Calculated properties

Ni3C (space group P6322) was studied in RPA@r2SCAN, where its ΔE relative to R-3c equals -2.24 meV/atom.
cubic perovskite PbRbCl3 was studied in PBEsol, where its ΔE relative to R-3c equals 33.92 meV/atom.